A sheet of PtSe2 (two layers, parallel, Se over a deeper Se) was studied in LDA, where its electron affinity equals 4.8 eV.
ScAlO₃ in Pm3̄m was studied in PBEsol, where its bulk modulus equals 217 GPa. In experiments on ScAlO3 (orthorhombic perovskite, Pnma), the bulk modulus is 218 GPa (298 K).
ZrWN₂ in P6̄m2 was studied in r²SCAN, where its volume equals 13 Å³/atom.
A freestanding sheet of InSe (two layers, turned 180°, Se over In) was studied in LDA, where its electron affinity equals 4.7 eV.
PbZrO₃ in P4mm was studied in HSE06@PBE, where its theoretical band gap equals 3.2 eV.
A sheet of MoSTe (two layers, turned 180°, S over Te) was studied in PET-OMAD-S+D3(BJ) (machine-learned potential), where its binding energy of the two layers equals 0.737 J/m².
Within r²SCAN, Cs₂V₂I₃Br₃ in P6̄m2 (1 + 1 superlattice) (remark: doubtful) is found to have a mean electron mass of 2.05 m_e.
cubic antiperovskite Li₃OCl was studied in r²SCAN, where its theoretical band gap equals 5.6 eV.